YLa3Cs4O8 (R-3m)
functional: r2SCAN meta-GGA
4d-projected electron count per Y site in the occupied bands: 1.2
VBM-referenced center of mass of the occupied Y 4d partial DOS: -1.35 eV
2p-projected electron count per O site in the occupied bands: 5.0
VBM-referenced center of mass of the occupied O 2p partial DOS: -0.97 eV

KLuBeSe3 (Cmcm)
functional: r2SCAN+rVV10
3p-projected electron count per K site in the occupied bands: 6.0
VBM-referenced center of mass of the occupied K 3p partial DOS: -13.41 eV
5d-projected electron count per Lu site in the occupied bands: 1.9
4f-projected electron count per Lu site in the occupied bands: 14
VBM-referenced center of mass of the occupied Lu 4f partial DOS: -4.17 eV
4p-projected electron count per Se site in the occupied bands: 4.7

C18H12O14Yb2 (P-1)
functional: r2SCAN+rVV10
2p-projected electron count per C site in the occupied bands: 2.5
VBM-referenced center of mass of the occupied C 2p partial DOS: -4.62 eV
2p-projected electron count per O site in the occupied bands: 4.7
VBM-referenced center of mass of the occupied O 2p partial DOS: -3.35 eV

LaCu2Si (P63/mmc)
functional: r2SCAN meta-GGA
3p-projected electron count per Si site in the occupied bands: 3.4
silicon 3p band centre (filled states only, Fermi level at zero): -3.23 eV

Pb2PdSe2O6Cl2 (P21/c)
functional: r2SCAN meta-GGA
6s-projected electron count per Pb site in the occupied bands: 1.9
VBM-referenced center of mass of the occupied Pb 6s partial DOS: -5.89 eV
6p-projected electron count per Pb site in the occupied bands: 0.9
VBM-referenced center of mass of the occupied Pb 6p partial DOS: -3.51 eV
4d-projected electron count per Pd site in the occupied bands: 8.7
VBM-referenced center of mass of the occupied Pd 4d partial DOS: -1.64 eV

Be2RaP2 (I4/mmm)
functional: r2SCAN meta-GGA
3p-projected electron count per P site in the occupied bands: 4.2
VBM-referenced center of mass of the occupied P 3p partial DOS: -2.68 eV

Cu5Mg7Y (Imm2)
functional: r2SCAN meta-GGA
4d-projected electron count per Y site in the occupied bands: 2.7
yttrium 4d band centre (filled states only, Fermi level at zero): -1.65 eV
3d-projected electron count per Cu site in the occupied bands: 9.8
copper 3d band centre (filled states only, Fermi level at zero): -3.10 eV

CuAs2 (P21/c)
functional: r2SCAN meta-GGA
3d-projected electron count per Cu site in the occupied bands: 9.8
VBM-referenced center of mass of the occupied Cu 3d partial DOS: -2.65 eV
4s-projected electron count per As site in the occupied bands: 1.7
VBM-referenced center of mass of the occupied As 4s partial DOS: -11.28 eV
4p-projected electron count per As site in the occupied bands: 3.5
VBM-referenced center of mass of the occupied As 4p partial DOS: -3.85 eV

GaIn3Zr12 (P4/mmm)
functional: r2SCAN meta-GGA
4d-projected electron count per Zr site in the occupied bands: 3.1
zirconium 4d band centre (filled states only, Fermi level at zero): -1.44 eV
5s-projected electron count per In site in the occupied bands: 1.1
indium 5s band centre (filled states only, Fermi level at zero): -6.31 eV
5p-projected electron count per In site in the occupied bands: 2.5
indium 5p band centre (filled states only, Fermi level at zero): -2.33 eV

Sn2Rh4La3 (C2/m)
functional: r2SCAN meta-GGA
5d-projected electron count per La site in the occupied bands: 2.0
lanthanum 5d band centre (filled states only, Fermi level at zero): -2.32 eV
4f-projected electron count per La site in the occupied bands: 0.2
lanthanum 4f band centre (filled states only, Fermi level at zero): -1.70 eV
4d-projected electron count per Rh site in the occupied bands: 8.4
rhodium 4d band centre (filled states only, Fermi level at zero): -2.26 eV

Tl2CuCdF6 (I4/mmm)
functional: r2SCAN+U
4d-projected electron count per Cd site in the occupied bands: 9.9
VBM-referenced center of mass of the occupied Cd 4d partial DOS: -5.99 eV
2p-projected electron count per F site in the occupied bands: 5.7
VBM-referenced center of mass of the occupied F 2p partial DOS: -2.85 eV

Pd4LaCaGe2 (P-6m2)
functional: r2SCAN meta-GGA
4s-projected electron count per Ge site in the occupied bands: 1.5
germanium 4s band centre (filled states only, Fermi level at zero): -9.02 eV
4p-projected electron count per Ge site in the occupied bands: 3.1
germanium 4p band centre (filled states only, Fermi level at zero): -3.13 eV

Pt2Pd2Fe (I4/mmm)
functional: r2SCAN meta-GGA
3d-projected electron count per Fe site in the occupied bands: 6.4
iron 3d band centre (filled states only, Fermi level at zero): -3.54 eV
4d-projected electron count per Pd site in the occupied bands: 9.3
palladium 4d band centre (filled states only, Fermi level at zero): -2.46 eV
5d-projected electron count per Pt site in the occupied bands: 9.0
platinum 5d band centre (filled states only, Fermi level at zero): -3.42 eV

IrPS (P21/c)
functional: r2SCAN meta-GGA
5d-projected electron count per Ir site in the occupied bands: 7.9
VBM-referenced center of mass of the occupied Ir 5d partial DOS: -3.26 eV
3p-projected electron count per P site in the occupied bands: 3.3
VBM-referenced center of mass of the occupied P 3p partial DOS: -4.55 eV
3p-projected electron count per S site in the occupied bands: 4.4
VBM-referenced center of mass of the occupied S 3p partial DOS: -4.81 eV

CuRh2W (Pmmn)
functional: r2SCAN meta-GGA
5d-projected electron count per W site in the occupied bands: 4.8
tungsten 5d band centre (filled states only, Fermi level at zero): -3.40 eV
4d-projected electron count per Rh site in the occupied bands: 8.3
rhodium 4d band centre (filled states only, Fermi level at zero): -3.25 eV
3d-projected electron count per Cu site in the occupied bands: 9.6
copper 3d band centre (filled states only, Fermi level at zero): -3.33 eV

GaCu2Pt4 (P1)
functional: r2SCAN meta-GGA
5d-projected electron count per Pt site in the occupied bands: 9.0
platinum 5d band centre (filled states only, Fermi level at zero): -3.45 eV
3d-projected electron count per Cu site in the occupied bands: 9.7
copper 3d band centre (filled states only, Fermi level at zero): -2.58 eV
4s-projected electron count per Ga site in the occupied bands: 1.2
gallium 4s band centre (filled states only, Fermi level at zero): -7.75 eV

Ni6Sc3Ge2 (Im-3m)
functional: r2SCAN meta-GGA
4p-projected electron count per Ge site in the occupied bands: 3.3
germanium 4p band centre (filled states only, Fermi level at zero): -4.04 eV

Zn2Cu4Sr3 (C2/m)
functional: r2SCAN meta-GGA
3d-projected electron count per Cu site in the occupied bands: 9.8
copper 3d band centre (filled states only, Fermi level at zero): -3.05 eV
3d-projected electron count per Zn site in the occupied bands: 10
zinc 3d band centre (filled states only, Fermi level at zero): -7.34 eV

ReCoSr2O6 (R-3)
functional: r2SCAN+U
3d-projected electron count per Co site in the occupied bands: 7.2
cobalt 3d band centre (filled states only, Fermi level at zero): -4.18 eV
5d-projected electron count per Re site in the occupied bands: 4.1
rhenium 5d band centre (filled states only, Fermi level at zero): -6.53 eV
2p-projected electron count per O site in the occupied bands: 5.1
oxygen 2p band centre (filled states only, Fermi level at zero): -4.79 eV

Cs2(NO2)(NO3) (Ima2)
functional: r2SCAN meta-GGA
5p-projected electron count per Cs site in the occupied bands: 6.0
VBM-referenced center of mass of the occupied Cs 5p partial DOS: -7.26 eV
2p-projected electron count per N site in the occupied bands: 2.2
VBM-referenced center of mass of the occupied N 2p partial DOS: -7.32 eV
2p-projected electron count per O site in the occupied bands: 4.5
VBM-referenced center of mass of the occupied O 2p partial DOS: -3.92 eV

Pu3NpRb4O12 (I4/mmm)
functional: r2SCAN+U
4p-projected electron count per Rb site in the occupied bands: 5.9
VBM-referenced center of mass of the occupied Rb 4p partial DOS: -9.07 eV
6d-projected electron count per Np site in the occupied bands: 1.7
VBM-referenced center of mass of the occupied Np 6d partial DOS: -3.20 eV
5f-projected electron count per Np site in the occupied bands: 3.5
VBM-referenced center of mass of the occupied Np 5f partial DOS: -1.68 eV

C10H10Cl2N2O8 (P21/c)
functional: r2SCAN+rVV10
2p-projected electron count per N site in the occupied bands: 3.5
VBM-referenced center of mass of the occupied N 2p partial DOS: -6.44 eV
3p-projected electron count per Cl site in the occupied bands: 1.4
VBM-referenced center of mass of the occupied Cl 3p partial DOS: -7.07 eV

CuIr6Ru (P4/mmm)
functional: r2SCAN meta-GGA
4d-projected electron count per Ru site in the occupied bands: 7.1
ruthenium 4d band centre (filled states only, Fermi level at zero): -3.62 eV
5d-projected electron count per Ir site in the occupied bands: 7.9
iridium 5d band centre (filled states only, Fermi level at zero): -3.66 eV
3d-projected electron count per Cu site in the occupied bands: 9.6
copper 3d band centre (filled states only, Fermi level at zero): -3.01 eV

K2BaMgSb2 (Pmc21)
functional: r2SCAN+rVV10
3p-projected electron count per K site in the occupied bands: 6.0
VBM-referenced center of mass of the occupied K 3p partial DOS: -14.83 eV
5p-projected electron count per Ba site in the occupied bands: 6.0
VBM-referenced center of mass of the occupied Ba 5p partial DOS: -13.21 eV
5s-projected electron count per Sb site in the occupied bands: 1.8
VBM-referenced center of mass of the occupied Sb 5s partial DOS: -8.01 eV